First-principles data

formula, space group, system, functional, remark, result
"NH adsorbed on TiN(111), with a full layer of NH in the places of the next N", -, "non-dissociative adsorption, θ = 1.08 nm⁻²", rev-vdW-DF2, an idealized termination; a bond of the surface opens, shortest bond from adsorbate N to surface Ti 1.72 Å
quartz (SiO2), "P3221, trigonal", "Se_O, spin magnetic moments of 2 and 1 μB in charge states +2 and +1, respectively, metastable in charge state +2", HISS, -, generalised configuration coordinate offset ΔQ between the +2 and +1 charge states 8.96 amu^½ Å; peak atomic displacement for the +2/+1 charge-state pair 1.15 Å
reaction Rh(CH2CHCHCH2)(Cp)* → Rh(CH2CHCCH2)(Cp)* + H* on Rh(111), -, -, optB88-vdW//rev-vdW-DF2, this method puts whole depositions too far uphill, energy of reaction with all species adsorbed separately -0.59 eV
wurtzite AlN, P63mc, "C on N's site, net spin 1 μB at charge 0 and 0 μB at charge -1", HISS, this level is far from its measurements; such values missed their lab check, "E_rel (q = 0, from the q = -1 geometry) 0.85 eV; Huang-Rhys parameter for charge state 0, from the relaxed geometry of charge state -1 12; effective vibrational energy ħΩ of the charge 0 state along the 0/-1 configuration coordinate 65 meV; E_rel (q = -1, from the q = 0 geometry) 0.91 eV; Huang-Rhys parameter for charge state -1, from the relaxed geometry of charge state 0 12; effective vibrational energy ħΩ of the charge -1 state along the 0/-1 configuration coordinate 71 meV"
reaction Mo(PhEt)2* + O* → Mo(cyclo[C(CHCH3)CHCHCHCHCH])(PhEt)* + OH* on Mo(110) precovered with 9.1 O per nm², -, "1.75 nm² cell, PhEt: ethylbenzene", optB88-vdW//rev-vdW-DF2, "the same calculation in rev-vdW-DF2 missed its lab check on clean surfaces' barriers; includes a transfer of charge that depends on the cell, and is probably overstated", "ETS − EIS, with the reactants adsorbed separately as the initial state 2.42 eV"
gas-phase abstraction Mo((CH3)3CN)2(N(CH3)2)2 + H → Mo(CH3C(CH2)(CH3)N)((CH3)3CN)(N(CH3)2)2 + H2, -, -, PW6B95-D3(BJ)//ωB97X-D3(BJ), "the same calculation in ωB97M-V missed its lab check on transition metals' reaction enthalpies; a species has a lower, rearranged form", enthalpy change from reactants to products at 298 K -5.3 kJ/mol
an isolated pair of neutral Sr and Ru atoms, -, "lowest electronic state found, relative to the separate atoms", scalar-relativistic Hartree-Fock, not checked against measurements, interaction energy at a separation of 1.4 Å 31.72 eV; interaction energy at a separation of 1.5 Å 20.79 eV; interaction energy at a separation of 1.6 Å 13.97 eV; interaction energy at a separation of 1.8 Å 6.673 eV; interaction energy at a separation of 2 Å 3.709 eV; interaction energy at a separation of 2.2 Å 2.283 eV
HF-mediated Si–Ge bond scission in the SiGe model cluster SiH2F-GeH3 in water, -, "3 extra explicit H2O, [etchant] = 1 M, associative pathway", LC-ωPBE-D3(BJ)/SMD//B3LYP-D4, this method missed its lab check, "ΔGRC relative to isolated reactants (T = 25 °C) 26.0 kJ/mol; ΔG‡(TS1) vs. separated reactants (Si–F formation + H transfer, 25 °C) 31.6 kJ/mol; Gibbs free energy at 25 °C of adduct intermediate Int1 referenced to the infinitely separated reactants 25.6 kJ/mol; ΔG(isolated reactants → transition state 2) for cleavage of the Si–Ge bond at 25 °C 86.6 kJ/mol; ΔG(IM2) relative to isolated reactants (bond cleaved, new group on central atom, T = 25 °C) 70.4 kJ/mol; relative free energy of TS3 (2 H transfers, 25 °C, isolated reactants = 0) 77.1 kJ/mol"
amorphous HfO2 with 6.7×10¹⁴ OH/cm², -, "reaction [I]* + Hf(NMe2)4 → NMe2* + [I]Hf(NMe2)3 (Hf(NMe2)4 = tetrakis(dimethylamido)hafnium) at a full inhibitor layer of iodoethane (bound by EtI → C2H5* + I*; 1.7 per nm²), less one molecule per cell,, slab cell with a surface area of 1.19 nm²", ωB97M-V//r²SCAN+rVV10, not checked against measurements; one patch of a glass that a learned potential made; other bonds change too; the separated products may be too high, "reaction energy to the fully separated products, referenced to the separated reactants -0.62 eV"
the gas-phase ion-pair formation e⁻ + OsO2F → OsO2⁺ + F⁻ + e⁻, -, -, ωB97M-V//ωB97X-D3(BJ), not checked against measurements; spin-contaminated, thermochemical threshold at 0 K 11.67 eV
wurtzite GaN, "P63mc, hexagonal", "Pt_i, charge 0, atom: N with 3 Ga at 1.87 to 1.96 Å and 1 Pt at 2.05 Å, 2.0 Å from the defect", r²SCAN ΔSCF, such values missed their lab check, ΔEB(N 1s) relative to the perfect crystal -0.64 eV; initial-state contribution to the N 1s core-level shift relative to the perfect crystal -0.44 eV; final-state contribution to the N 1s core-level shift relative to the perfect crystal -0.20 eV
amorphous Ga-Zn-O with Ga:Zn = 1:1, -, "O atom (bonded to 1 Ga and 3 Zn; 3.61 Å from the defect) at an O vacancy (charge +2; the missing O was bonded to 1 Ga and 2 Zn; nearest metals Ga at 1.8 Å, Zn at 2.1 Å, Zn at 2.2 Å, Ga at 3.2 Å and Zn at 3.5 Å)", DFT-r2SCAN, such values missed their lab check; a learned potential made the glass, C_Q(¹⁷O) 3.45 MHz; asymmetry ηQ of the quadrupole coupling tensor 0.60
"*SiH3F → *SiH2F + *H on t-WSi2(112) (tetragonal phase, Si-terminated)", -, -, rev-vdW-DF2, -, "breaking Si-H bond distance at the TS 1.65 Å; ν_imag of the transition state (magnitude, slab frozen) 100 cm⁻¹; net Bader charge of the adsorbate at the transition state -0.26 e; ZPE difference between transition state and initial state -0.07 eV"
Cl2 adsorbed on W(110)-(2×1)-O with 0.5 ML O in threefold hollows, -, "coverage 0.88 per nm², reacted: split into 2 × Cl (on W), 1 Cl-Cl bond opened", rev-vdW-DF2, not checked against measurements, reactive adsorption energy from the gas (negative if exothermic) -4.89 eV
the reaction Hf(N(CH3)2)2* → Hf(N(CH3)2)* + N(CH3)2* on Hf/N-terminated HfN(100), -, -, RPBE//rev-vdW-DF2, this method puts whole depositions too far uphill; the program warned about an electronic state, energy of reaction with all species adsorbed separately 0.97 eV
reaction Ru(CH2CHCHCH2)(PhEt)(g) + 4 NH3(g) → Ru(s) + PhEt(g) + 4 HCN(g) + 7 H2(g), -, PhEt: ethylbenzene, ωB97M(2) with measured sublimation enthalpies, the same calculation in ωB97M-V missed its lab check, reaction enthalpy at 298 K 6.20 eV
near-interface N vacancy in Si3N4/Si(001), -, "at a depth of 1.6 Å in amorphous Si3N4 from interface 2, 3-fold coordinated by Si", DFT-HSE06, one site in one model; this method missed its lab check, defect effective U parameter centered on charge state 0 -0.28 eV
single Fe atom on freestanding 1H-TaS2 monolayer with one S vacancy in the top S layer, -, "adatom arriving from the upper side, at its relaxed position", rev-vdW-DF2, -, net Bader charge of Fe 0.20 e; m_Hirshfeld(Fe) 2.84 μ_B; total magnetic moment 3.1 μ_B; shortest Fe–S distance d_min 2.35 Å; shortest Fe–Ta distance d_min 2.56 Å
the reaction CHCHCHCHCH* → CHCHCH* + C2H2* on Ni/Si-terminated NiSi(111), -, -, rev-vdW-DF2, this method missed its lab check, barrier height from the adsorbed reactant to the transition state 0.89 eV
Cl-terminated Si(100)-(2×1) (one Cl per dimer atom), -, "etch step (*Si)2(*SiCl)SiCl + MeOH(g) → (*Si)2(*SiCl)Si(OCH3) + HCl(g) (MeOH replacing Cl), 1.18 nm² slab model", RPBE//r²SCAN+rVV10, not checked against measurements, adsorption energy E_ads before reaction (negative = exothermic) 0.07 eV; E_rxn (non-interacting products minus non-interacting reactants) 0.20 eV; ΔE (separated reactants → adsorbed products) 1.07 eV; desorption energy E_des of the volatile product -0.88 eV
zinc blende ZnO with Ca on 25% of the cation sites, -, "stress-free, one quasi-random Zn36Ca12O48 cell", r²SCAN+rVV10, -, mean qB(Zn) 1.26 e; mean qB(Ca) 1.53 e; mean qB(O) -1.33 e
oxygen vacancy near the a-HfO2/a-SiO2 interface, -, "5.5 Å into the amorphous HfO2 from interface 1, total charge +2, reaction: H in the O vacancy + H on a nearby anion → the vacancy + H2", DFT-HSE06, one path at one site in one model; the products have a lower arrangement; not checked against measurements, barrier height for the reverse reaction 0.32 eV; reaction energy 0.74 eV
zinc-blende BP, "F-43m, cubic", "As_B, defect charge +2, concentration 1e20 cm⁻³, carrier-phonon scattering not included", r²SCAN + T-matrix and Boltzmann transport, this method missed its lab check on dopants that give free carriers, mean rate of pure mass-difference scattering of phonons by defects at 1.5 THz 0.16 ns⁻¹; mean rate of pure mass-difference scattering of phonons by defects at 2 THz 0.58 ns⁻¹; mean rate of pure mass-difference scattering of phonons by defects at 3 THz 4.3 ns⁻¹; mean rate of pure mass-difference scattering of phonons by defects at 4 THz 27 ns⁻¹; mean rate of pure mass-difference scattering of phonons by defects at 6 THz 250 ns⁻¹; mean rate of pure mass-difference scattering of phonons by defects at 8 THz 84 ns⁻¹
the gas-phase ligand exchange MoCl4 + SiH(CH3)3 → MoHCl3 + SiCl(CH3)3, -, -, ωB97M-V//ωB97X-D3(BJ), not checked against measurements, "Δ‡H at 298 K (triplet PES, referenced to separated reactants) 62.7 kJ/mol"